r2SCAN on r2SCAN+rVV10 geometries predicts that an O atom (in a molecule with no bond to the surface; bonded to S; accepting an H bond from O; one of 2 alike) of intact adsorbed MeSO3H on am-SiO<sub>2</sub> with a surface OH concentration of 4.1 per nm² (surface concentration Γ = 0.69 nm⁻²) (remark: one small patch, and a learned potential made the glass; the surface is metastable, as it has a lower form) has a net Bader charge of the oxygen atom in the ground state of -1.33 e, a Bader atomic charge q(O) in the core-hole final state, hole charge counted of -0.74 e and a Bader electrons gained by the adsorbate upon core-hole creation (overestimates the charge transfer) of 0.09. r2SCAN gives Ti on Hf's site next to a vacancy of O in monoclinic HfO2 (P21/c) (charge +2, on the O site with 3 Hf at 2.04 to 2.14 Å) a Bader atomic charge at a single O site (distance to defect centre: 3.0 Å) of -1.30 e, a Bader atomic charge at a single O site (distance to defect centre: 3.1 Å) of -1.30 e, a Bader atomic charge at a single O site (distance to defect centre: 3.2 Å) of -1.30 e, a ⟨q<sub>Bader</sub>⟩ over 2 O atoms at 3.3 Å from the defect centre of -1.36 e, a Bader atomic charge at a single Hf site (distance to defect centre: 3.3 Å) of 2.61 e and a ⟨q<sub>Bader</sub>⟩ over 2 Hf atoms at 3.8 Å from the defect centre of 2.67 e. r2SCAN on r2SCAN+rVV10 geometries gives a surface O atom (bonded to H and 2 Al; donating an H bond to O; 2.5 Å below the adsorbate-free surface's top heavy atom) beside intact adsorbed SiF4 on am-Al<sub>2</sub>O<sub>3</sub> with a surface OH concentration of 7.2 per nm² (surface concentration Γ = 0.90 nm⁻²) (remark: one small patch, and a learned potential made the glass; the surface is metastable, as it has a lower form; a bond of the surface opens) a net Bader charge of the oxygen atom in the ground state of -1.56 e and a Bader atomic charge q(O) in the core-hole final state, hole charge counted of -0.91 e.